Calculated properties

decomposition of adsorbed CHNH to adsorbed CH and adsorbed NH on the Mo(110) surface was studied in r2SCAN+rVV10//rev-vdW-DF2 (remark: the same calculation in rev-vdW-DF2 missed its lab check), where its activation barrier from the adsorbed reactant equals 0.73 eV.
Within r2SCAN+rVV10, a cluster of 4 Cu atoms on Si(100)-(2×1) whose dimers each bear one NH2 group and one H atom, with the NH2 groups confined to one side of the row (most favorable adsorption geometry found, cluster unreacted with the surface) (remark: this method missed its lab check; an atom lies within the surface; includes the cost of raising sunken adatoms to the surface; rests on an intact structure that is metastable against reacting with the surface) is found to have a binding energy per atom against isolated adatoms (positive if bound) of 0.62 eV.
the reaction SiBrI* → SiI* + Br* on Si-terminated NbSi2(10-12) was studied in harmonic transition-state theory on optB88-vdW//rev-vdW-DF2 (remark: the same calculation in rev-vdW-DF2 missed its lab check on barriers; a pose with a barely broken bond is lower), where its log10 of the backward rate constant in s⁻¹ (300 °C, per site at unit coverages) equals 4.0.
Within r2SCAN+rVV10, one Xe atom in SiN:H (amorphous, H content 20 at.%, model Si44N62H26) (bottleneck of one cell, ring atoms: 7 Si and 7 N, center to nearest atom of unperturbed glass: 1.38 Å, shortest contact: 2.28 Å for Xe–H) (remark: not checked against measurements; the glass is a bond-switching model; bonds of the glass change; counted from a lower form of the glass) is found to have a barrier to diffusion (highest point of the easiest path through the glass, relative to the lowest site) of 5.58 eV.
The etch step (*NH)(*O)2SiF + CH3F(g) → (*O)2SiF2···*NH(CH3) (CH3F adding across the Si-N back bond; NH in place of one of the site's O neighbours) on hydroxylated (101) surface of α-cristobalite SiO2 with 4.9 single silanol groups nm⁻² (periodic surface cell, 1.63 nm² in area) was studied in r2SCAN+rVV10 (remark: this method missed its lab check on barriers), where its activation barrier (from the adsorbed state) equals 2.53 eV, its transition-state energy (relative to the separated reactants) equals 2.17 eV and its reverse barrier equals 2.75 eV.
Pt on Ga's site in beta-Ga2O3 (space group C2/m) (on the Ga site with 6 O neighbours at a mean 2.00 Å, net spin 0 μB at charge +1 and 1 μB at charge 0) was studied in DD-r2SCAN, where its mass-weighted displacement ΔQ between the charge states (+1/0) equals 2.32 amu^½ Å and its largest displacement of an atom between the charge states (+1/0) equals 0.28 Å.
bond cleavage in SiH3SiH2SiH2* yielding SiH2SiH2* and SiH3* on a hexagonal MoSi2(10-11) surface terminated by Si atoms was studied in rev-vdW-DF2 (remark: this method missed its lab check; a bond is so stretched that an adsorbate may be little more than its pieces; only an estimate, as no saddle converged; further bonds break past the saddle), where its activation barrier from the adsorbed reactant equals 0.79 eV.
the Σ21 (541)[-111] symmetric tilt grain boundary in fcc Au was studied in r2SCAN (remark: this method missed its lab check; may depend on the cell's size), where its grain boundary energy equals 0.375 J/m² and its excess volume per area equals 0.28 Å.
Within r2SCAN ΔSCF on r2SCAN+rVV10 geometries, a C atom (bonded to 3 H and S) of intact adsorbed MeSH on monoclinic HfO2(-111) hydroxylated to 2.3 bridged and 2.3 terminal OH groups/nm² (at a coverage of 0.76/nm²) (remark: its lab check passed, but had no case like this) is found to have a core-level C 1s binding energy (from the vacuum level of the adsorbate-free surface, calibrated to one measured line) of 290.47 eV.
an excess chlorine atom in a-Ti37Al27C36 (in one cell, at the most stable site, with nearby atoms Ti 2.41, Al 2.43, Ti 2.56, Ti 2.67, Ti 3.06 Å away, without zero-point energy) was studied in RPBE on rescaled r2SCAN geometries (remark: not checked against measurements; a learned potential made the glass), where its solution energy at the most stable site (per atom, from Cl2 gas) equals -0.50 eV.
an amorphous Al2O3/bixbyite In2O3(001) heterostructure containing a near-interface N_O center with extra H (7.2 Å from interface 1, on the bixbyite In2O3 side) was studied in r2SCAN (remark: one site in one model; not checked against measurements), where its passivation reaction energy (negative if exothermic) exchanging atoms with H2 molecules (Fermi level at mid-gap of bixbyite In2O3) equals -1.86 eV.
The reaction Mo(MeCp)(CO)2(NO) → Mo(MeCp)(CO)(NO)* + CO (Mo(MeCp)(CO)2(NO) = dicarbonyl(methylcyclopentadienyl)(nitrosyl)molybdenum) at a full inhibitor layer of aniline (bound by aniline + OH* → C6H6N* + H2O; 4.5 per nm²) on amorphous Al2O3 with 7.2 OH/nm² (1.11 nm² slab cell, gas phase at 10 Pa) was studied in transition-state theory on optB88-vdW//r2SCAN+rVV10 (remark: not checked against measurements; a structure isn't fully relaxed; a surface atom is drawn up, over an unknown barrier; from a constrained structure, not a true saddle; one patch of a glass that a learned potential made; the final products' energy is unknown; the slab has a lower form; with estimated vibrations), where its log10 of the net rate per site in s⁻¹, ignoring competing reactions (150 °C) equals -69.9, its log10 of the net rate per site in s⁻¹, ignoring competing reactions (250 °C) equals -57.0 and its log10 of the net rate per site in s⁻¹, ignoring competing reactions (350 °C) equals -48.3.